At the PET-MAD-S 1.6 (machine-learned potential) level, AsCs2I6Li (P4/mmm, tetragonal) (ε_biax = +3% in the (001) plane) shows an atomic volume of 42.0 Å3/atom.

At the GFN1-xTB (tight binding) level, CGe7 (P3m1, trigonal) (remark: without LO-TO splitting) shows an ω_max(Γ) of 525 cm⁻¹.

According to PBEsol, W3Mo2N5 (Cm) has a computed band gap of 0.00 eV.

According to PBE, CaCo2B2 (Fddd) has a computed lowest unoccupied minus highest occupied band energy on the Brillouin-zone sampling grid (can exceed the band gap, 0 if smaller than 0.1 eV) of 0.00 eV.

At the LAK level, rhombohedral indium oxide (remark: doubtful) shows a hole eff. mass (directional harmonic avg.) of 1.694 m₀.

At the PET-OMat-S (machine-learned potential) level, Mo5N8W3 (P-3m1, trigonal) (ε = -3% along [1-100], all other strain components zero) shows an elastic strain energy of 18.42 meV per atom and a uniaxial stress σ (positive in tension) of -19.69 GPa.

At the PBE level, B2C2Cd3Sn3 (P-6m2, hexagonal) (+1.6% (0001) biaxial strain, out-of-plane dimension fixed) shows a computed band gap of 0.00 eV.

At the r2SCAN level, Ge2Ru2Th (I4/mmm, tetragonal) shows a bulk modulus of 163 GPa.

According to r2SCAN, Al3B8Mg (Pmmm, orthorhombic) has an E_f of -0.12 eV atom⁻¹.

According to PBEsol, BaCuPbO4 (I4mm) (on the lattice of SrCuPbO4) has a density of electronic states g(E) within roughly 0.2 eV on either side of the Fermi level of 0.329 states/eV per atom.

In experiments on unstrained Pd2Si (P-62m), the band gap is 0 eV (a metal, no gap). At the PBE level, Pd2Si (Fm-3m) (+1.5% biaxial strain in the (001) plane) shows a computed band gap of 0.00 eV.

At the PBE+SOC level, AlB2-type hafnium diboride shows a density of electronic states g(E) within roughly 0.2 eV on either side of the Fermi level of 0.099 states/eV per atom.

According to r2SCAN, a two-dimensional structure of S4TaW (under an in-plane biaxial strain of +4.5%) has a density of electronic states g(E) within roughly 0.2 eV on either side of the Fermi level of 0.311 states/eV per atom, an elastic strain energy of 64.40 meV per atom and a mean in-plane stress (σxx + σyy)/2 (negative in compression) of 6.785 N/m.

At the PBE level, GaAlNAs (R3m) (-0.5% uniaxial strain along [0001]) shows a mean lateral strain ε_lat of 0.129 %.

According to PBEsol, Ge5N8Sn (I-4, tetragonal) (remark: doubtful) has an E_f of -0.07 eV atom⁻¹.

At the PBE level, Ba2O6TaTi (P4/mmm, tetragonal) (remark: doubtful: it includes the strain energy of another functional's geometry) shows an E_f of -2.98 eV atom⁻¹.